Task: estimate the r²SCAN result for tetragonal La₂MgPt₃P₄ [P4̄m2, no. 115].
Answer: ⟨q_Bader⟩(La) 1.64 e, ⟨q_Bader⟩(Mg) 1.63 e, ⟨q_Bader⟩(Pt) -0.78 e and ⟨q_Bader⟩(P) -0.65 e

Q: What does r2SCAN+rVV10 give for rhombohedral TaBS [R3̄m, no. 166]?
A: The ⟨q_Bader⟩(Ta) is 1.72 e, the ⟨q_Bader⟩(B) is -0.86 e and the ⟨q_Bader⟩(S) is -0.87 e.